Computed values

* I2 Mg2 Se1 (P-3m1, #164), nanosheet, 2 layers: SCAN+rVV10 cleavage energy 0.18 J/m2
* Al4 W1 (Cm, #8), Ge-for-Al substitution (site 2 of 7), 1 in 24: r2SCAN+SOC density of states within about 0.4 eV of the Fermi level 0.251 states/eV per atom